Computed values

Q: What does DFT (r2SCAN) give for an O atom (bonded to 1 In, 1 Ga and 1 Zn; to 2 In, 1 Ga and 1 Zn without the defect; 2.99 Å from the defect) at interstitial H (charge -1; as a hydroxyl; nearest metals Zn at 2.4 Å, Zn at 2.5 Å, Zn at 2.6 Å, In at 3.3 Å and Ga at 3.4 Å) in reduced-density amorphous InGaZnO4 (ρ = 5.53 g cm⁻³) (remark: such values missed their lab check; a learned potential made the glass; it may ionize in a larger cell; metals trap two of the electrons, and in HSE06 such forms are almost never as stable as charge +1; includes a lasting rearrangement of the glass)?
A: The quadrupole coupling C_Q of ¹⁷O is 2.45 MHz and the field-gradient asymmetry η is 0.70.

Task: estimate the HSE06-D3(BJ)//r2SCAN+rVV10 result for the etch step (*O)3Si(CH3) + HF(g) → (*O)3SiF + CH4(g) (HF replacing CH3) on α-cristobalite SiO2(101) with 4.9 Si-CH3 per nm² (1.63 nm² cell) (remark: r2SCAN+rVV10 missed its lab check on barriers).
Answer: activation barrier (from the adsorbed state) 2.06 eV, transition-state energy (relative to the separated reactants) 1.64 eV and reverse barrier (from the adsorbed products) 3.24 eV